First-principles data

MgZnO2:Al (space group Pmc2₁) with Al substituting 6.25% of Mg, [Al_Mg] = 1.3×10²¹ cm⁻³, ordered alloy, periodic array of neutral dopants, at the undoped r2SCAN lattice, site symmetry m / r2SCAN meta-GGA (remark: not checked against measurements) / mean NN distance dNN of Al 1.792 Å / shortest distance from Al to an atom in its first coordination shell 1.790 Å / longest bond length around Al 1.794 Å / shift of Al away from its nominal lattice site 0.02 Å / mean bond distance between the atom to be replaced and its first neighbours in the perfect host crystal 1.964 Å